Simulation summary

Within r2SCAN+rVV10, the band of the Si-O stretch of OH bonded to Hf and Si (one mode per cell) at the reacting site before the step O-HfI3* + NH3 → O-HfI2(NH2)* + HI (earlier: HfI4 binds at O-H and loses I as HI) on Q³ α-cristobalite SiO2(101) surface (4.9 SiOH nm⁻²) (1.6 nm² surface cell) is found to have an average length of the stretching bonds of 1.679 Å and a Cartesian interatomic force constant along the bond of 18.0 eV/Å².